Computed values

[r2SCAN] Y8IrIn2 (C2/m, No. 12): indium 5p occupation number per atom = 2.6, DOS-weighted average of E − EF over occupied In 5p states = -1.74 eV
[r2SCAN + spin-orbit coupling] Cs2LaGaCl6 (Fm-3m, No. 225): energy separation of the spin-split valence bands = 0.00 meV, valence-band spin-splitting constant = 0.00 eV Å, energy separation of the spin-split conduction bands = 0.00 meV, CB spin-splitting coefficient α = 0.00 eV Å
[r2SCAN+rVV10] C6H3Cl2OTl (P2_1/c, No. 14): average Bader volume per Tl atom = 29.9 Å^3, average Bader volume per H atom = 7.1 Å^3, average Bader volume per C atom = 10.0 Å^3, average Bader volume per O atom = 13.7 Å^3, average Bader volume per Cl atom = 28.8 Å^3
[r2SCAN] Y2Co3Al (P63/mmc): ε″ (interband, 3 eV) = 13, ε″ (interband, 5 eV) = 6.1